Sc3SI4Br3 [P3m1] / r2SCAN+rVV10 shifted to the HSE06 gap / calculated excess of the optical onset over the energy gap 0.30 eV / direct absorption onset at α = 10 μm⁻¹ 3.55 eV / 589 nm absorption coefficient due to k-conserving transitions 0.00 per μm / ideal solar cell efficiency η (thickness L = 0.5 μm, direct absorption) 5.5 %
CrCo3 [Pmmn] / r²SCAN / absorptive part of the interband relative permittivity at 0.5 eV 82 / absorptive part of the interband relative permittivity at 0.75 eV 40 / absorptive part of the interband relative permittivity at 1 eV 38 / absorptive part of the interband relative permittivity at 1.25 eV 54 / absorptive part of the interband relative permittivity at 1.5 eV 52 / absorptive part of the interband relative permittivity at 2 eV 41
SnAl3Sr4 [Pmm2] / r²SCAN / formation enthalpy -0.39 eV per atom
La2Ga3Ge2 [C2/m] / r²SCAN / EFG V_zz (La) 3.87 ×10²¹ V/m² / η of the EFG at La 0.72 / magnitude of C_Q(La) 19.3 MHz / highest nuclear quadrupole resonance frequency of lanthanum 3.90 MHz / EFG V_zz (Ge) 5.67 ×10²¹ V/m² / η of the EFG at Ge 0.20
Sn2Ir2Ca2B [C2/m] / r²SCAN / calculated bandgap energy 0.00 eV
GaV8 [Fmmm] / r²SCAN / V 3d PDOS at E_F (states/eV/V atom) 0.99 / Ga 4s PDOS at E_F (states/eV/Ga atom) 0.038 / Ga 4p PDOS at E_F (states/eV/Ga atom) 0.20
AuNbTiHf [P4mm] / r²SCAN / worst-axis resistivity scaling figure of merit ρ_0 × λ 12.2 ×10⁻¹⁶ Ω m²
AlSc3 [Immm] / r²SCAN / colour parameter L* 80 / CIELAB a* -5 / CIE 1976 b* coordinate 5 / C*_ab 7
Ho2O2CN2 [P-3m1] / r²SCAN (remark: 4f levels left out) / dE_g/dP 13.3 meV/GPa / calculated ∂E_g/∂(ln V) -1.82 eV / calculated dE_g^dir/d ln V -2.03 eV / bulk modulus B 137 GPa
Na2Hg(HF2)F4 [Pnnm] / r²SCAN / mercury 5d occupation number per atom 9.5 / barycentre of the filled part of the Hg 5d band referenced to the valence band edge E_v -5.30 eV / hydrogen 1s occupation number per atom 0.3 / barycentre of the filled part of the H 1s band referenced to the valence band edge E_v -5.80 eV / fluorine 2p occupation number per atom 5.7 / barycentre of the filled part of the F 2p band referenced to the valence band edge E_v -2.19 eV
CaCu3O4 [Pm-3n] / r²SCAN / calculated E_g^dir 0.58 eV
Nb5WMo4 [P4/mmm] / r²SCAN / unscreened free-carrier plasma energy ħω_p 7.96 eV / unscreened plasma energy (minimum over polarisation directions) 7.59 eV / lowest bulk plasmon energy 11.43 eV / LSPR quality factor −ε′/ε″ (λ = 633 nm) 0.20 / solar absorptance of an opaque sample 32 % / fraction of daylight transmitted by a 10-nm-thick film 21 %
In2Ag4Ca [R-3m] / r²SCAN / EFG V_zz (Ca) -1.10 ×10²¹ V/m² / η of the EFG at Ca 0.00 / magnitude of C_Q(Ca) 1.08 MHz / highest nuclear quadrupole resonance frequency of calcium 0.232 MHz / EFG V_zz (In) 6.23 ×10²¹ V/m² / η of the EFG at In 0.00
Pd4MgLa [F-43m] / r²SCAN / absorptive part of the interband relative permittivity at 0.5 eV 49 / absorptive part of the interband relative permittivity at 0.75 eV 39 / absorptive part of the interband relative permittivity at 1 eV 36 / absorptive part of the interband relative permittivity at 1.25 eV 38 / absorptive part of the interband relative permittivity at 1.5 eV 26 / absorptive part of the interband relative permittivity at 2 eV 22
Sn2MgSrLi [I-4m2] / r²SCAN / g(E_F) 0.24 per eV per atom
GdAsS [Pnma] / r²SCAN / avg. Bader vol. (Gd) 16.3 Å3 / avg. Bader vol. (As) 22.8 Å3 / avg. Bader vol. (S) 25.0 Å3
Ga2Cu2Ca [P4/nmm] / r²SCAN / absorptive part of the interband relative permittivity at 0.5 eV 86 / absorptive part of the interband relative permittivity at 0.75 eV 42 / absorptive part of the interband relative permittivity at 1 eV 31 / absorptive part of the interband relative permittivity at 1.25 eV 22 / absorptive part of the interband relative permittivity at 1.5 eV 21 / absorptive part of the interband relative permittivity at 2 eV 14
MoW2Te4Se2 [P3m1] / r2SCAN shifted to the HSE06 gap + SOC / calculated excess of the optical onset over the energy gap 0.71 eV / direct absorption onset at α = 10 μm⁻¹ 1.69 eV / 589 nm absorption coefficient due to k-conserving transitions 28 per μm / ideal solar cell efficiency η (thickness L = 0.5 μm, direct absorption) 8.5 %
Ca3LaV4O12 [Pm] / r2SCAN+U / bulk elastic modulus 191 GPa
BiCdSrH [P4/nmm] / r²SCAN / m_e* (DOS) 0.30 m_0 / conduction band effective density of states N_c at room temperature 4.2e+18 cm⁻³ / energy difference between the first and second conduction bands 0.00 eV / hole effective mass 0.60 m_0 / valence-band density-of-states effective mass 1.9 m_0 / effective density of states at the valence band edge at room temperature 6.5e+19 cm⁻³
In6HfMg5 [Immm] / r²SCAN / EFG V_zz (Hf) 3.34 ×10²¹ V/m² / η of the EFG at Hf 1 / magnitude of C_Q(Hf) 272 MHz / highest nuclear quadrupole resonance frequency of hafnium 52.0 MHz
Au2MgScSi2 [P-6m2] / r²SCAN / scandium 3d occupation number per atom 2.1 / E_F-referenced center of mass of the occupied Sc 3d partial DOS -2.28 eV / gold 5d occupation number per atom 9.6 / E_F-referenced center of mass of the occupied Au 5d partial DOS -5.44 eV / silicon 3p occupation number per atom 3.3 / E_F-referenced center of mass of the occupied Si 3p partial DOS -3.45 eV
Mn8TaTi3 [P3m1] / r²SCAN / C11 232 GPa / C12 15.8 GPa / C13 22.7 GPa / C33 247 GPa / C44 94.3 GPa / C14 -0.3 GPa
CsKIrF6 [P312] / r²SCAN / Weiss temperature θ_W -0.71 K
Cs2Cd3F8 [C2/m] / r2SCAN + SOC / spin-orbit-induced spin splitting in the valence band 0.00 meV / linear-in-k valence-band spin-splitting parameter 0.00 eV Å / conduction-band spin splitting Δ_c 0.00 meV / conduction-band spin-splitting coefficient α 0.00 eV Å
La7SbP5 [Cmcm] / r2SCAN+rVV10 / minimum lanthanum–phosphorus bond distance d_min 2.85 Å / minimum lanthanum–antimony bond distance d_min 3.23 Å
Cu5Nd5O13 [P2/m] / r²SCAN / minimum copper–oxygen bond distance d_min 1.88 Å / minimum neodymium–oxygen bond distance d_min 2.48 Å
La4SiAsTe2 [P2/m] / r2SCAN+rVV10 / lanthanum 5d occupation number per atom 2.0 / lanthanum 4f occupation number per atom 0.2 / E_F-referenced center of mass of the occupied La 4f partial DOS -2.01 eV / silicon 3p occupation number per atom 3.1 / E_F-referenced center of mass of the occupied Si 3p partial DOS -1.31 eV / arsenic 4s occupation number per atom 1.5
Cd3Na2Si3O10 [C2/c] / r²SCAN / formation enthalpy -2.33 eV per atom
rubidium hexafluorohafnate(IV) [P42/mnm] / r²SCAN / cohesive energy E_c including the spin-orbit interaction 5.09 eV per atom
Ga2ZnPt2Sr [P-3m1] / r²SCAN / bulk elastic modulus 91 GPa
Zn20Ru2U [Fd-3m] / r²SCAN / avg. Bader vol. (U) 21.7 Å3 / avg. Bader vol. (Ru) 17.2 Å3 / avg. Bader vol. (Zn) 14.7 Å3